Simulation summary

reaction Ru(CH2CHCH2)2(cod)* → Ru(CH2CHCH2)(cod)* + CH2CHCH2* on Ru(0001) precovered with 10.1 H per nm², 1.59 nm² cell, cod: 1,5-cyclooctadiene
functional: r2SCAN+rVV10//rev-vdW-DF2
remark: the same calculation in rev-vdW-DF2 missed its lab check on clean surfaces' barriers; the search may have missed a lower arrangement of the layer; any barrier to entering the layer is left out
energy of the transition state relative to the gas-phase reactant: -0.93 eV

zirconium carbide (space group Fm-3m), substitutional tungsten impurity at the zirconium site, rich limits from the elemental reference phases or the onset of spontaneous vacancy formation, neglecting secondary compound phases
functional: PBEsol on r2SCAN geometries
remark: not checked against measurements
solution energy (Zr-rich, W from bulk W): 0.67 eV
solution energy (C-rich, W from bulk W): -0.30 eV